Computed values

PBEsol + dilute-defect thermodynamics predicts that orthorhombic TiSi2 (Fddd) (Ti excess of 0.2 at.%, cell axes labeled in order of increasing length) (remark: the same calculation in r2SCAN missed its lab check on diffusion in compounds; a lower path may exist) has an effective activation energy at 300 °C of diffusion by the divacancy, formation plus migration (along c) of 7.03 eV.
RPBE + dilute-defect thermodynamics gives tetragonal Al3V (I4/mmm) (V-rich by 0.2 at.%, D0_22 phase) (remark: the same calculation in r2SCAN missed its lab check on diffusion in compounds; a lower path may exist; uses lower magnetic states in which it wasn't relaxed) an effective activation energy at 300 °C of diffusion by the divacancy, formation plus migration (in the basal plane) of 5.08 eV.
r2SCAN + dilute-defect thermodynamics gives rhombohedral Al5Mo (R-3c) (0.2 at% Al above stoichiometry) (remark: this method missed its lab check on diffusion in compounds; a lower path may exist) an effective activation energy at 300 °C of diffusion by the divacancy, formation plus migration (in the basal plane) of 5.14 eV and an effective activation energy at 300 °C of diffusion by the Mo interstitial, formation plus migration (in the basal plane) of 8.19 eV.
RPBE + dilute-defect thermodynamics predicts that orthorhombic Ni2Si (Pnma) (0.2 at% Ni above stoichiometry) (remark: the same calculation in r2SCAN missed its lab check on diffusion in compounds; a lower path may exist) has an effective activation energy at 300 °C of diffusion by the divacancy, formation plus migration (along b) of 2.23 eV.
r2SCAN + dilute-defect thermodynamics predicts that cubic NiAl (Pm-3m) (0.2 at% Ni above stoichiometry) (remark: this method missed its lab check on diffusion in compounds; a lower path may exist) has an effective activation energy at 300 °C of diffusion by the divacancy, formation plus migration of 3.44 eV and an effective activation energy at 300 °C of diffusion by the Al interstitial, formation plus migration of 6.37 eV.
r2SCAN + dilute-defect thermodynamics gives tetragonal Re2Al (I4/mmm) (0.2 at% Al above stoichiometry) (remark: this method missed its lab check on diffusion in compounds; a lower path may exist) an effective activation energy at 300 °C of diffusion by the divacancy, formation plus migration (in the basal plane) of 8.12 eV, an effective activation energy at 300 °C of diffusion by the Al interstitial, formation plus migration (in the basal plane) of 6.78 eV and an effective activation energy at 300 °C of diffusion by the Re interstitial, formation plus migration (in the basal plane) of 9.58 eV.